According to HISS, N_O-H complex near the a-HfO2/a-In3GaZn2O8 interface (in the amorphous In3GaZn2O8, 2.6 Å away from interface 1) (remark: one site in one model; includes a wider rearrangement of the stack; its depth differs with its charge; the passivant doesn't stay bonded at the defect; not checked against measurements) has a binding energy (positive if bound) relative to a free H atom (charge +4 before and after) of 2.99 eV and a binding energy (positive if bound) relative to a free H atom (charge +3 before and after) of 3.79 eV.

At the DD-PBE0 level, interstitial fluorine in amorphous indium gallium zinc oxide (In:Ga:Zn = 1:3:6) (remark: a learned potential made the glass; not checked against measurements; a lower hop is often missed; one hop doesn't show how mobile it is) shows a standard deviation over sites of the lowest single-hop barrier (charge -1, F moves to another place) of 0.48 eV.

At the HSE06-D3(BJ) on r²SCAN+rVV10 geometries level, an antiparallel bilayer of CdI2-type ZnBr2 on HfSe2 with AbC AcB stacking (stacking listed bottom to top, anions in uppercase, layers strained to a common in-plane lattice constant) (remark: not checked against measurements) shows an electrostatic potential step (vacuum above minus below) of 80.6 mV.

According to RPBE//rev-vdW-DF2, bond cleavage in Mo(NH2)(PF3)2* yielding Mo(NH)(PF3)2* and H* on the Mo/N-terminated (001) facet of β-phase Mo2N has an activation barrier from the adsorbed reactant of 1.37 eV.

According to RPBE//rev-vdW-DF2, atomic Cl adsorbed on Ru/Si-terminated CsCl-type RuSi(110) precovered with 13.4 O per nm² (0.97 nm² surface supercell) (remark: the same calculation in rev-vdW-DF2 missed its lab check on clean surfaces; the surface itself rearranges; the layer rearranges into a higher form than its reference, and a lower one may exist; an adsorbed state may be short-lived; the layer has a lower arrangement that the search missed; may include a further rebuilding of the surface) has an adsorption energy (negative if bound) of -2.48 eV and a change in adsorption energy from the clean surface (positive if weaker) of 0.04 eV.

At the ωB97M-V//r²SCAN+rVV10 level, the ligand transfer O* + CF4 → O-CF3* + F*, which hands F to a top Hf atom (originally bonded to 5 O) on amorphous HfO2 with an unpassivated surface (surface unit cell of 1.19 nm²) (remark: not checked against measurements; one patch of a glass that a learned potential made) shows an adsorption energy before reaction (negative if bound) of -0.48 eV, a reaction energy (from the separated reactants to the product) of -2.15 eV and a reaction energy (from the separated reactants to the product, at the best site found) of -3.03 eV.

According to PBEsol, the band of the symmetric C-H stretch of CH3 bonded to N (6 modes per cell) at the reacting site after the step Ge-O-H* + Hf(NMe2)4 → Ge-O-Hf(NMe2)3* + HNMe2 (earlier: GeCl4 binds at O-H and loses Cl as HCl, then H2O replaces the grafted group's Cl with OH, releasing HCl (three times)) on Q³ α-cristobalite SiO2(101) surface (4.9 SiOH nm⁻²) (1.6 nm² supercell) (remark: not checked against measurements; the product may have lower forms; rough, from few k-points) has an infrared intensity (per cell, summed over both in-plane directions) of 510 km/mol.

At the PBEsol ΔSCF on HSE06 geometries level, an O atom (bonded to 4 Hf at 2.06 to 2.51 Å; 2.6 Å from the defect's centre; 4.3 Å into the amorphous HfO2 from the interface) at an O vacancy (charge -2; spin moment 2 μB; 5.1 Å into the amorphous HfO2 from the interface) in a stack of a-HfO2/a-Al2O3 stack (remark: atoms' shifts narrowly missed their lab check; one small model of the interface; the mean of any spin-split line; includes a wider rearrangement of the stack) shows a core-level O 1s binding-energy shift (relative to the mean line inside the amorphous HfO2 without the defect) of -0.33 eV.

According to r²SCAN + Kubo-Greenwood on PBEsol geometries, randomly placed Ge atoms on Ir sites in Ir (Fm-3m) (12.0 per 100 lattice sites, atoms at rest, averaged over directions) has a residual resistivity of 57.7 μΩ cm and a residual resistivity per defect concentration of 4.8 μΩ cm per % of sites.

According to LAK on r²SCAN geometries, a Zn atom (with a share of the trapped electrons; neighbours O at 2.02, 2.05 and 2.19 Å; nearest metal Zn at 2.45 Å; 3.25 Å from the defect) at an O vacancy holding one H (charge -1; as H on metal; the missing O was bonded to 2 Ga and 1 Zn; nearest metals Ga at 1.6 Å, Zn at 2.0 Å, Ga at 2.9 Å, Zn at 3.0 Å and Zn at 3.3 Å) in amorphous GaZnO_x (Ga/Zn = 1/5) (remark: such values missed their lab check; a learned potential made the glass; metals trap two of the electrons, and in HSE06 such forms are almost never as stable as charge +1) has a quadrupole coupling C_Q of ⁶⁷Zn of 21.0 MHz and a field-gradient asymmetry η of 0.81.

At the r²SCAN on r²SCAN+rVV10 geometries level, a Cl atom (bonded to 3 Ta of the surface; one of 3 alike) of reacted WCl5 (split into ClW (on Ta) and 4 × Cl (on Ta)) on bare Ta(110) (coverage 0.81 per nm²) (remark: other products may be lower) shows a Bader charge of Cl (ground state) of -0.70 e, a Bader charge of Cl (with the core hole, counting its charge) of -0.14 e and an adsorbate's gain of Bader electrons with the core hole (which overstates the charge transfer) of 0.55.

According to HISS, a nearest-neighbor O(C)–Sc(Si) pair in 4H-SiC (P6_3mc) (hk configuration, C(h) and Si(k) sites, total magnetic moment 1 μ_B for q = 0 and 0 μ_B for q = -1) (remark: such values missed their lab check) has a relaxation energy (charge 0, from the geometry of charge -1) of 0.73 eV, a Huang Rhys factor (charge 0, from the geometry of charge -1) of 16, an effective phonon energy (charge 0, along the 0/-1 configuration coordinate) of 43 meV, a relaxation energy (charge -1, from the geometry of charge 0) of 0.62 eV, a Huang Rhys factor (charge -1, from the geometry of charge 0) of 12 and an effective phonon energy (charge -1, along the 0/-1 configuration coordinate) of 49 meV.

According to harmonic transition-state theory on r²SCAN+rVV10//rev-vdW-DF2, the reaction Si3H8* → SiH3SiHSiH3* + H* on Si-terminated MnP-type RhSi(011) (axes b < a < c) precovered with 4.4 PF3 per nm² (1.58 nm² surface supercell) (remark: the same calculation in rev-vdW-DF2 missed its lab check on clean surfaces' barriers; an adsorbed state may be short-lived) has a log10 of the backward rate constant in s⁻¹ (300 °C, per site at unit coverages) of 8.8.

At the rev-vdW-DF2 level, ligand dissociation over Al-terminated NiAl(100) (*Ni(CH3N(CH2)CH2CH2N(CH3)CH3) → *Ni + *CH3N(CH2)CH2CH2N(CH3)CH3) (remark: this method missed its lab check; the barrier may be far too high, as the top wasn't joined to the reactant; no saddle, as the path falls straight to the products) shows an energy of the proposed path's top above the adsorbed reactant of 0.72 eV.

At the LAK on r²SCAN geometries level, a Zn atom (bonded to 4 O; 2.51 Å from the defect) at an O vacancy holding two H (charge +2; as one H on metal and a hydroxyl; the missing O was bonded to 2 Ga and 2 Zn; nearest metals Ga at 1.9 Å, Zn at 1.9 Å, Ga at 2.4 Å, Zn at 2.5 Å and Zn at 3.3 Å) in amorphous GaZnO_x (Ga/Zn = 2/1) (remark: such values missed their lab check; a learned potential made the glass) shows a quadrupole coupling C_Q of ⁶⁷Zn of -21.0 MHz.

At the PBEsol on r²SCAN geometries level, platinum diffusing by the vacancy mechanism in CoSi2 (Fm-3m) (starting from Pt_Si + V_Si, lowest-energy pair with Pt moved to the Co site) (remark: the same calculation in r2SCAN missed its lab check; a structure wasn't relaxed in its final electronic state; an upper bound) shows an activation energy of diffusion at a fixed vacancy concentration of 0.97 eV.

According to LAK on r²SCAN geometries, an O atom (bonded to 3 In; to 4 In without the defect; 3.89 Å from the defect) at interstitial H (charge +1; as a hydroxyl; nearest metals Zn at 2.4 Å, In at 2.6 Å, In at 2.7 Å, In at 2.8 Å and Zn at 2.8 Å) in amorphous InZnO_x (In/Zn = 5/1) (remark: such values missed their lab check; a learned potential made the glass) has a quadrupole coupling C_Q of ¹⁷O of 3.18 MHz.

At the r2SCAN level, lanthanum diffusing by the vacancy mechanism in RhAl (Pm-3m) (Al-site substitutional–vacancy pair, vacancy also on the Al site) (remark: not checked against measurements) shows a solute-vacancy binding energy (positive if they attract) of 0.55 eV.

According to PBEsol ΔSCF on HSE06 geometries, a Si atom (bonded to 4 O at 1.60 to 1.64 Å; 6.0 Å from the defect's centre; 3.5 Å into the amorphous SiO2 from the interface) at interstitial H (charge +1; 0.1 Å into the amorphous SiO2 from the interface) in a stack of nitrided SiO2 film on a 4H-SiC(11-20) substrate (remark: atoms' shifts narrowly missed their lab check; one small model of the interface; the frozen core made Si's shifts 12% too large in test molecules) has a core-level Si 2p binding-energy shift (relative to the same atom without the defect) of 0.34 eV, an initial-state part of the Si 2p shift (relative to the same atom without the defect) of 0.34 eV and a final-state (screening) part of the Si 2p shift (relative to the same atom without the defect) of 0.00 eV.

According to DD-PBE0 on HSE06 geometries, Be on B's site next to a vacancy of N in h-BN (P63/mmc) (at the measured lattice, charge -1, spin 1/2, about C2v symmetry, nucleus: N with 3 B at 1.44 to 1.45 Å, 4.09 Å from the atom with the most spin, mean of 2 alike) has an isotropic ¹⁴N hyperfine coupling a of 1.51 MHz, an axial ¹⁴N hyperfine coupling b (A∥ = a + 2b) of 0.40 MHz, a quadrupole coupling eQVzz/h of ¹⁴N of -0.15 MHz and a net spin on the atom (in its Voronoi cell) of 0.008 electrons.

According to r²SCAN with half a core hole, an O atom (of a hydroxyl; neighbours Ga at 1.99 Å (which has 6 O), In at 2.21 Å (5 O), In at 2.51 Å (6 O); H at 0.982 Å; 0.98 Å from the defect) at interstitial H (charge +1; as a hydroxyl; nearest metals Ga at 2.4 Å, In at 2.6 Å, In at 2.7 Å, Zn at 2.8 Å and In at 3.0 Å) in amorphous InGaZnO_x (In/Ga/Zn molar ratio 3/1/1) (spectral broadening 1 eV, measured ZnO peak used as the energy calibration standard) (remark: such values missed their lab check; a learned potential made the glass) has an onset of the O K-edge absorption (where the cross-section reaches 0.25 Mb) of 533.12 eV, a centroid of the O K-edge absorption (over 528 to 548 eV) of 540.12 eV, a peak energy of the O K-edge absorption (1st of 2 peaks) of 537.1 eV and a peak energy of the O K-edge absorption (2nd of 2 peaks) of 540.3 eV.

According to r2SCAN, a Zn atom (bonded to 4 O; 1.94 Å from the defect) at an O vacancy (charge +2; the missing O was bonded to 1 In and 2 Zn; nearest metals Zn at 1.9 Å, Zn at 2.2 Å, Zn at 2.6 Å, In at 3.0 Å and In at 3.4 Å) in amorphous InGaZnO_x (In/Ga/Zn molar ratio 1/1/4) (remark: not checked against measurements; a learned potential made the glass; without the cell's charged background, about 0.2 eV higher per unit of positive charge; with the core hole its sign may differ) has an initial-state Zn 1s binding-energy shift (relative to its element's mean in the defect-free film) of 0.54 eV and an initial-state Zn 1s binding-energy shift (relative to the same atom without the defect) of 0.66 eV.

At the LDA + Kubo-Greenwood on PBEsol geometries level, titanium atoms randomly occupying aluminum lattice sites in Al3Ti (I4/mmm) (D022 structure, 12.0 per 100 lattice sites (16% of the Al sites), ferromagnetic starting moments, static lattice, direction-averaged) (remark: from only two cells; relaxed without spin) shows a residual resistivity of one spin channel alone (spin parallel to the starting moments) of 350 μΩ cm and a residual resistivity of one spin channel alone (spin antiparallel to the starting moments) of 350 μΩ cm.

At the RPBE on r²SCAN geometries level, Be substituting for Ta in amorphous Ta40W35Si25 (avg. over sites) (remark: not checked against measurements; a learned potential made the glass; only 2 sites gave a value; sites were chosen for an easy hop of the host's atom) shows a binding energy to a neighbouring Ta vacancy (positive if they attract) of -0.13 eV, a barrier to hop into a neighbouring Ta vacancy of 0.23 eV and an activation energy of the vacancy hop relative to Ta's own (barrier difference less binding) of -0.47 eV.